r2SCAN gives AsSeY2 (space group R-3m, no. 166) a 400–700 nm absorption cross section per volume of a sphere in water in the small-particle limit of 7.8 μm²/μm³ and a 700–1350 nm absorption cross section per volume of a sphere in water in the small-particle limit of 28 μm²/μm³.
r2SCAN predicts that Nb3Si3V2 (space group P6_3/mcm, no. 193) has a 400–700 nm absorption cross section per volume of a sphere in water in the small-particle limit of 12 μm²/μm³ and a 700–1350 nm absorption cross section per volume of a sphere in water in the small-particle limit of 4.6 μm²/μm³.
r2SCAN predicts that Ag2Zn (space group C2/c, no. 15) has a 400–700 nm absorption cross section per volume of a sphere in water in the small-particle limit of 18 μm²/μm³ and a 700–1350 nm absorption cross section per volume of a sphere in water in the small-particle limit of 1.3 μm²/μm³.
r2SCAN predicts that Ag2MgS4Te (space group Imma, no. 74) has a 400–700 nm absorption cross section per volume of a sphere in water in the small-particle limit of 13 μm²/μm³ and a 700–1350 nm absorption cross section per volume of a sphere in water in the small-particle limit of 2.8 μm²/μm³.
r2SCAN gives Ge2MgPt2Sr (space group P-3m1, no. 164) a 400–700 nm absorption cross section per volume of a sphere in water in the small-particle limit of 25 μm²/μm³ and a 700–1350 nm absorption cross section per volume of a sphere in water in the small-particle limit of 4.4 μm²/μm³.
r2SCAN predicts that HfN4Ta2 (space group Cmcm, no. 63) has a 400–700 nm absorption cross section per volume of a sphere in water in the small-particle limit of 15 μm²/μm³ and a 700–1350 nm absorption cross section per volume of a sphere in water in the small-particle limit of 9.5 μm²/μm³.
r²SCAN+rVV10 gives GeSiSe3 (space group P-31m) a 400–700 nm absorption cross section per volume of a sphere in water in the small-particle limit of 7.8 μm²/μm³ and a 700–1350 nm absorption cross section per volume of a sphere in water in the small-particle limit of 3.9 μm²/μm³.
r²SCAN+rVV10 predicts that Bi3Ca (space group Cmcm, no. 63) has a 400–700 nm absorption cross section per volume of a sphere in water in the small-particle limit of 20 μm²/μm³ and a 700–1350 nm absorption cross section per volume of a sphere in water in the small-particle limit of 2.4 μm²/μm³.